First-principles data

With GGA-PBEsol, we obtain for the neutral H_i defect in Rh6CaAs4 [P-6m2] (33-atom supercell) a density of states within about 0.4 eV of the Fermi level of 0.453 states/eV per atom.
Calculations on W3TaB4 [Cm] with r²SCAN yield a density of states within about 0.4 eV of the Fermi level of 0.353 states/eV per atom and an energy of mixing from WB and TaB in the Cmcm structure of -9.921 meV/atom.